First-principles data

formula  case  functional  average effective coordination number of O  average length of bonds to O [Å]
polar orthorhombic (Pca21) ZrO2 with Sc on 6.25% of the cation sites and Ta on 6.25% of the cation sites  stress-free, one quasi-random Zr28Sc2Ta2O64 cell  r2SCAN+rVV10  3.4  2.135
lutetium and niobium co-doped HfO<sub>2</sub>, antipolar orthorhombic phase (Pbca), at 3.12% and 3.12% of cation sites, respectively  fully relaxed, single Hf<sub>30</sub>LuNbO<sub>64</sub> SQS  r2SCAN+rVV10  3.4  2.130
yttrium and niobium co-doped ZrO<sub>2</sub>, antipolar orthorhombic phase (Pbca), at 6.25% and 6.25% of cation sites, respectively  fully relaxed, single Zr<sub>28</sub>Y<sub>2</sub>Nb<sub>2</sub>O<sub>64</sub> SQS  r2SCAN+rVV10  3.4  2.144
monoclinic HfO<sub>2</sub> (P21/c) alloyed with In and Ta at 3.12% and 3.12% of the metal sites, respectively  fully relaxed, single Hf<sub>30</sub>InTaO<sub>64</sub> SQS  r2SCAN+rVV10  3.4  2.125
antipolar orthorhombic (Pbca) ZrO2 with Ga on 6.25% of the cation sites and Ta on 6.25% of the cation sites  stress-free, one quasi-random Zr28Ga2Ta2O64 cell  r2SCAN+rVV10  3.4  2.131
tetragonal (P42/nmc) Hf0.5Zr0.5O2 with Ga on 6.25% of the cation sites and compensating vacancies on 1.56% of the O sites  stress-free, one quasi-random Hf15Zr15Ga2O63 cell  r2SCAN+rVV10  3.2  2.120
Er-doped antipolar orthorhombic Pbca Hf<sub>0.5</sub>Zr<sub>0.5</sub>O<sub>2</sub> with 6.25% Er on the cation sites and 1.56% charge-compensating O vacancies on the O sites  fully relaxed, single Hf<sub>15</sub>Zr<sub>15</sub>Er<sub>2</sub>O<sub>63</sub> SQS  r2SCAN+rVV10  3.4  2.142
rs-GaN doped with 4.17 cation% Be and 4.17 anion% O  fully relaxed, single Ga<sub>46</sub>Be<sub>2</sub>N<sub>46</sub>O<sub>2</sub> SQS  r2SCAN+rVV10  5.0  2.106
Sc-doped, O-deficient tetragonal Hf<sub>0.5</sub>Zr<sub>0.5</sub>O<sub>2</sub> (P42/nmc) with Sc on 6.25% of cation sites and compensating vacancies on 1.56% of O sites  polar-phase (001) in-plane lattice, ε<sub>∥</sub> = -2%, this phase in its lowest-energy epitaxial orientation, single quasirandom Hf<sub>15</sub>Zr<sub>15</sub>Sc<sub>2</sub>O<sub>63</sub> supercell  r2SCAN+rVV10  3.5  2.142
polar orthorhombic Hf<sub>0.5</sub>Zr<sub>0.5</sub>O<sub>2</sub> (space group 29) with cation-site Mg at 3.12% and compensating O vacancies on 1.56% of the O sublattice  (111) growth plane, +3% biaxial strain, disorder represented by a single quasi-random Zr<sub>16</sub>Hf<sub>15</sub>MgO<sub>63</sub> supercell  r2SCAN+rVV10  3.3  2.145
Pb-doped antipolar orthorhombic Pbca Hf<sub>0.5</sub>Zr<sub>0.5</sub>O<sub>2</sub> with 3.12% Pb on the cation sites and 1.56% charge-compensating O vacancies on the O sites  fully relaxed, single Zr<sub>16</sub>Hf<sub>15</sub>PbO<sub>63</sub> SQS  r2SCAN+rVV10  3.4  2.139
Gd-doped antipolar orthorhombic Pbca Hf<sub>0.5</sub>Zr<sub>0.5</sub>O<sub>2</sub> with 12.5% Gd on the cation sites and 3.12% charge-compensating O vacancies on the O sites  fully relaxed, single Hf<sub>14</sub>Zr<sub>14</sub>Gd<sub>4</sub>O<sub>62</sub> SQS  r2SCAN+rVV10  3.4  2.146